Computed values

[HSE06] triclinic CuWO4, point defect Ru_Cu, 1-in-4 replacement (remark: not the ground state; doubtful: the cell isn't fully relaxed): density of states within about 0.4 eV of the Fermi level = 0.016 states/eV per atom, net spin moment of the cell = 3 μB, largest spin moment on one atom = 0.794 μB
[r²SCAN+rVV10] Ba2Zn4Ga3Ge (space group C222), Hg substituting for Ga (5-fold site), 1 in 9: density of states within about 0.4 eV of the Fermi level = 0.416 states/eV per atom
[SOGGA] tetragonal CaRh2Ge2(100) slab (space group P4/nmm), slab thickness = 4.2 Å (remark: doubtful: it includes the strain energy of another functional's geometry): surface energy = 1.4 J/m²
[SevenNet-l3i5 (machine-learned potential)] rhombohedral Mg2AlGa3O8 (space group R-3m): bulk modulus = 166 GPa